Computed values

Ti2RuNiBi2 in I-42d, no. 122, +1.6% biaxial strain in the (001) plane
functional: r2SCAN
hole mass (harmonic mean over directions): 0.637 m_e
energy relative to the unstrained cell: 6.628 meV/atom
mean in-plane stress, positive in tension: 3.374 GPa

Sr2ZrPtO6 in I4/m, no. 87
functional: PBEsol
remark: doubtful
hole mass (harmonic mean over directions): 1.828 m_e